Computed values

With r2SCAN meta-GGA, we obtain for Zn3CdGa2N2O4 in P1, no. 1 (+1.5% uniaxial deformation along [100], cell otherwise fixed) a hole effective mass (harmonic mean over directions) of 0.480 m0, a strain energy per atom of 2.244 meV per atom and a uniaxial stress (tension positive) of 3.984 GPa.